Pt (111)/ZrSi (001) junction, fit 4 | r2SCAN+rVV10 | work of separation (WoS): 4.79 J m⁻² | shortest interatomic distance across the interface: 2.32 Å | Φ(Pt) − Φ(ZrSi): 2.23 eV
Si (110)/HfSiO4 (101) junction, fit 3 | r2SCAN+rVV10 | work of separation (WoS): 0.957 J m⁻² | shortest interatomic distance across the interface: 1.74 Å | interface dipole potential: 1.17 eV
Ti2AlN (0001)/Zr2Si (211) junction, fit 2 | r2SCAN+rVV10 | work of separation (WoS): 4.03 J m⁻² | shortest interatomic distance across the interface: 2.54 Å | Φ(Ti2AlN) − Φ(Zr2Si): 0.839 eV
NiGe (011)/Bi2O2Se (112) junction | r2SCAN+rVV10 (remark: this method failed a lab check: work of separation) | work of separation (WoS): 1.33 J m⁻²
Au (111)/CaPtF6 (11-20) junction, fit 2 | r2SCAN+rVV10 (remark: this method failed a lab check: work of separation) | work of separation (WoS): 0.377 J m⁻²
Cu2GeSe3 (010)/Si3Ge (112) [diamond structure (110)] junction | r2SCAN+rVV10 | work of separation (WoS): 2.09 J m⁻² | shortest interatomic distance across the interface: 2.24 Å | interface dipole potential: 0.151 eV
PtIn2 (111)/Mg (0001) junction | r2SCAN+rVV10 | work of separation (WoS): 1.46 J m⁻² | shortest interatomic distance across the interface: 2.76 Å | Φ(PtIn2) − Φ(Mg): 0.342 eV
P213 RhSi(110) on Fddd Sc2Te3(001) | r2SCAN+rVV10 (remark: this method failed a lab check: work of separation) | work of separation (WoS): 0.906 J m⁻²
CuSe2 (001)/Ta3B2 (100) junction | r2SCAN+rVV10 | work of separation (WoS): 4.09 J m⁻² | shortest interatomic distance across the interface: 2.06 Å | Φ(CuSe2) − Φ(Ta3B2): 1.64 eV
F-43m InAs(100) on I-42m Cu2ZnSiTe4(001) | r2SCAN+rVV10 | work of separation (WoS): 1.16 J m⁻² | shortest interatomic distance across the interface: 2.35 Å | interface dipole potential: 0.486 eV
film of Cu (001) on C-ended WC (0001) | r2SCAN+rVV10 | interfacial cleavage energy: 4.81 J m⁻² | work of adhesion (lesser of the work of separation and twice the metal surface energy): 4.04 J m⁻² | equilibrium contact angle: 0 degrees | equilibrium interface separation deq: 1.34 Å; vs lab value: Cu on WC: work of adhesion = 2.5 J/m² (1373 K, liquid metal, nonreactive, contact angle)
BaAg2 (112)/Ag2SiO3 (011) junction | r2SCAN+rVV10 (remark: this method failed a lab check: work of separation) | work of separation (WoS): 2.23 J m⁻²
ThRh3 (110)/LaSn3 (110) junction | r2SCAN+rVV10 | work of separation (WoS): 3.28 J m⁻² | shortest interatomic distance across the interface: 2.53 Å | Φ(ThRh3) − Φ(LaSn3): 0.0184 eV
film of Ta (110) on Ta2C (01−12) | r2SCAN+rVV10 | interfacial cleavage energy: 4.22 J m⁻² | work of adhesion (lesser of the work of separation and twice the metal surface energy): 4.22 J m⁻² | equilibrium contact angle: 61.5 degrees | equilibrium interface separation deq: 1.95 Å
YCuS2 (001)/Nd2O2Se (0001) junction, fit 2 | r2SCAN+rVV10 | work of separation (WoS): 0.615 J m⁻² | shortest interatomic distance across the interface: 1.97 Å | interface dipole potential: 0.219 eV
Pd3S (111)/WC (10-11) junction, fit 2 | r2SCAN+rVV10 | work of separation (WoS): 4.57 J m⁻² | shortest interatomic distance across the interface: 2.08 Å | Φ(Pd3S) − Φ(WC): 0.469 eV
ScVO4 (100)/AgAlTe2 (101) junction | r2SCAN+rVV10 | work of separation (WoS): 0.447 J m⁻² | shortest interatomic distance across the interface: 1.80 Å | interface dipole potential: -0.252 eV
Cu2GeSe3 (010)/TiNb3O6 (10-11) junction | r2SCAN+rVV10 | work of separation (WoS): 0.898 J m⁻² | shortest interatomic distance across the interface: 1.86 Å | interface dipole potential: 0.890 eV
Fm-3m Ag(111) on Fd-3m MgAl2O4(111), fit 3 | r2SCAN+rVV10 (remark: this method failed a lab check: work of separation) | work of separation (WoS): 1.71 J m⁻²
PrMg2 (110)/Mo3B2 (201) junction | r2SCAN+rVV10 | work of separation (WoS): 3.08 J m⁻² | shortest interatomic distance across the interface: 2.30 Å | Φ(PrMg2) − Φ(Mo3B2): -1.19 eV
PtSe2 (0001)/Cu (111) junction | r2SCAN+rVV10 | work of separation (WoS): 1.35 J m⁻² | shortest interatomic distance across the interface: 2.34 Å | Φ(PtSe2) − Φ(Cu): 0.0749 eV
SrMg2Sb2 (0001)/BaO (100) junction | r2SCAN+rVV10 | work of separation (WoS): 0.990 J m⁻² | shortest interatomic distance across the interface: 2.02 Å | interface dipole potential: 2.39 eV
Rb2TeCl6 (100)/HfO2 (010) [Pbca] junction | r2SCAN+rVV10 | work of separation (WoS): 0.465 J m⁻² | shortest interatomic distance across the interface: 2.66 Å | interface dipole potential: -2.53 eV
Ca4As2O (001)/BaGeF6 (10-10) junction | r2SCAN+rVV10 | work of separation (WoS): 0.332 J m⁻² | shortest interatomic distance across the interface: 2.37 Å | interface dipole potential: 0.232 eV
bilayer WCu2Se4 | r2SCAN+rVV10 (remark: this method failed a lab check: work of separation) | reversible work of separation per unit interface area: 0.308 J m⁻²
C2/m As2Te3(100) on Amm2 BaTiO3(100) | r2SCAN+rVV10 | work of separation (WoS): 0.309 J m⁻² | shortest interatomic distance across the interface: 2.86 Å | interface dipole potential: -0.542 eV
AlB2-type YSi2 (10-10)/Pt (111) junction, fit 4 | r2SCAN+rVV10 | work of separation (WoS): 4.38 J m⁻² | shortest interatomic distance across the interface: 2.23 Å | Φ(YSi2) − Φ(Pt): -1.28 eV
TaB2 (10-11)/Al (100) junction | r2SCAN+rVV10 | work of separation (WoS): 2.31 J m⁻² | shortest interatomic distance across the interface: 2.17 Å | Φ(TaB2) − Φ(Al): 0.163 eV
R-3m Ba3P2O8(0001) on F-43m CdTe(100), fit 3 | r2SCAN+rVV10 | work of separation (WoS): 0.374 J m⁻² | shortest interatomic distance across the interface: 2.26 Å | interface dipole potential: -1.76 eV
P-3m1 CaZn2P2(0001) on R-3m KHoS2(0001) | r2SCAN+rVV10 | work of separation (WoS): 0.321 J m⁻² | shortest interatomic distance across the interface: 3.29 Å | interface dipole potential: 1.60 eV
Sn (101)/SrGa4 (101) junction | r2SCAN+rVV10 | work of separation (WoS): 1.18 J m⁻² | shortest interatomic distance across the interface: 2.78 Å | Φ(Sn) − Φ(SrGa4): 2.02 eV
PbZrO3 (001)/Ge (110) junction | r2SCAN+rVV10 | work of separation (WoS): 0.921 J m⁻² | shortest interatomic distance across the interface: 1.88 Å | interface dipole potential: -1.43 eV